Calculated properties

We ran r²SCAN on Mg$_{2}$HfZrN$_{4}$ in P2/m, monoclinic and found that its shortest Zr–neighbor distance in the first coordination shell is 2.215 Å and its distance from zirconium to the furthest atom in its first coordination sphere is 2.219 Å. We ran r²SCAN+D3(BJ) on ZrTiTe$_{4}$ in P2/m, monoclinic and found that its shortest Zr–neighbor distance in the first coordination shell is 2.872 Å and its distance from zirconium to the furthest atom in its first coordination sphere is 2.880 Å.